First-principles data

crystal  case  theory  remark  result
gaseous GeHBr3  name: tribromogermane  PBE0-D3(BJ)//ωB97X-D3(BJ)  -  first vertical ionization energy 10.35 eV
gaseous RhCp(py)  name: (cyclopentadienyl)(pyridine)rhodium  B2GP-PLYP-D3(BJ)//ωB97X-D3(BJ)  not checked against measurements  first vertical ionization energy 7.25 eV; adiabatic ionisation energy to the rearranged cation 6.58 eV; adiabatic electron affinity (AEA) for forming the rearranged anion 0.28 eV
gaseous ZnCl(OH)  name: chloro(hydroxo)zinc  r2SCAN-D4//ωB97X-D3(BJ)  not checked against measurements  first vertical ionization energy 10.66 eV; adiabatic ionisation energy 10.78 eV; adiabatic electron affinity 0.78 eV; first VDE of the corresponding monoanion 2.22 eV
gaseous GaF3(PMe3)  name: trifluoro(trimethylphosphine)gallium  ωB97M-V//ωB97X-D3(BJ)  not checked against measurements  first vertical ionization energy 10.67 eV; IE_ad (cation made up of loosely associated fragments) 9.17 eV; adiabatic electron affinity (AEA) with the anion as a loose complex of fragments 0.57 eV; VDE of the anion (dissociated into weakly bound fragments) 3.63 eV
gaseous ZrCl4(AsH3)  name: (arsine)tetrachlorozirconium  r2SCAN-D4//ωB97X-D3(BJ)  not checked against measurements  first vertical ionization energy 9.89 eV; adiabatic ionisation energy 9.36 eV; electron affinity (vertical) 0.97 eV; adiabatic electron affinity 1.46 eV; first VDE of the corresponding monoanion 1.82 eV
gaseous NCl2  name: nitrogen dichloride  ωB97M-V//ωB97X-D3(BJ)  not checked against measurements  first vertical ionization energy 10.22 eV; adiabatic ionisation energy 10.00 eV; electron affinity (vertical) 1.62 eV; adiabatic electron affinity (AEA) with the anion as a loose complex of fragments 2.10 eV
gaseous GeH2(py)  name: dihydrido(pyridine)germanium  CCSD(T)//ωB97X-D3(BJ)  not checked against measurements  first vertical ionization energy 7.56 eV; adiabatic ionisation energy 6.81 eV; electron affinity (vertical) 0.21 eV; adiabatic electron affinity 0.62 eV; first VDE of the corresponding monoanion 0.77 eV
gaseous MgMeCl  name: chloro(methyl)magnesium  PBE0-D3(BJ)//ωB97X-D3(BJ)  not checked against measurements  first vertical ionization energy 9.82 eV; adiabatic ionisation energy 9.16 eV; adiabatic electron affinity 0.59 eV; first VDE of the corresponding monoanion 1.17 eV
gaseous SnCl2(NMe3)  name: dichloro(trimethylamine)tin  r2SCAN-D4//ωB97X-D3(BJ)  not checked against measurements  first vertical ionization energy 8.57 eV; adiabatic ionisation energy 8.20 eV; adiabatic electron affinity (AEA) with the anion as a loose complex of fragments 0.72 eV; VDE of the anion (dissociated into weakly bound fragments) 1.92 eV
gaseous MoCl3Br  name: bromotrichloromolybdenum  B2GP-PLYP-D3(BJ)//ωB97X-D3(BJ)  not checked against measurements  first vertical ionization energy 8.52 eV; adiabatic ionisation energy 8.46 eV; electron affinity (vertical) 1.90 eV; adiabatic electron affinity 2.65 eV; first VDE of the corresponding monoanion 3.34 eV
gaseous WCl(NH2)  name: amidochlorotungsten  PBE0-D3(BJ)//ωB97X-D3(BJ)  not checked against measurements; a ground state's spin is unsure  first vertical ionization energy 7.88 eV; adiabatic ionisation energy 7.28 eV; electron affinity (vertical) 0.92 eV; adiabatic electron affinity 1.05 eV
gaseous BaBr  name: barium monobromide  r2SCAN-D4//ωB97X-D3(BJ)  not checked against measurements  first vertical ionization energy 4.92 eV; adiabatic ionisation energy 4.93 eV; electron affinity (vertical) 0.79 eV; adiabatic electron affinity 0.85 eV; first VDE of the corresponding monoanion 0.84 eV
gaseous CH2F  name: fluoromethyl radical  PBE0-D3(BJ)//ωB97X-D3(BJ)  not checked against measurements  first vertical ionization energy 9.66 eV; first VDE of the corresponding monoanion 0.86 eV
gaseous SiH(NMe2)2  name: bis(dimethylamido)hydridosilicon  ωB97M-V//ωB97X-D3(BJ)  not checked against measurements  first vertical ionization energy 6.61 eV; adiabatic ionisation energy 5.32 eV; electron affinity (vertical) 0.29 eV; adiabatic electron affinity 1.12 eV; first VDE of the corresponding monoanion 2.01 eV
gaseous GeMe2(NH2)  name: amidodimethylgermanium  ωB97M-V//ωB97X-D3(BJ)  not checked against measurements  first vertical ionization energy 7.01 eV; adiabatic ionisation energy 5.92 eV; electron affinity (vertical) 0.49 eV; adiabatic electron affinity 1.24 eV; first VDE of the corresponding monoanion 1.95 eV
gaseous SF3  name: sulfur trifluoride  PBE0-D3(BJ)//ωB97X-D3(BJ)  not checked against measurements  first vertical ionization energy 11.33 eV; electron affinity (vertical) 1.98 eV; first VDE of the corresponding monoanion 3.28 eV